Computed values

| formula | space group | method | result |
|---|---|---|---|
| InLu2 (11-20) | P63/mmc | DFT (PBE) | surface energy per unit area 0.97 J/m2 |
| Cu2PbSiS4 | P31 | DFT (r2SCAN) | magnetic moment per atom 0.00 μ_B/atom |